First-principles data

compound, method, remark, shortest adsorbate-to-substrate Al–Sc bond distance [Å], shortest adsorbate-to-substrate H–Sc bond distance [Å], shortest adsorbate-to-substrate H–Al bond distance [Å], r(Al–Br) within the adsorbate [Å], longest Al–H bond in the adsorbed species [Å]
AlH3Br adsorbed on the Al/Sc-terminated Al3Sc(111) surface, rev-vdW-DF2, "some starts fell apart, so it may be short-lived", 2.94, 2.05, 1.92, 2.30, 1.81